| formula | symmetry | case | theory | total magnetic moment per atom [μ_B/atom] |
|---|---|---|---|---|
| L10 FeNi(110) surface | - | 3.5 Å thick film | DFT (PBEsol) | 1.80 |
| orthorhombic Co3La2(110) surface | No. 64 | 8.5 Å thick film | DFT (PBEsol) | 0.35 |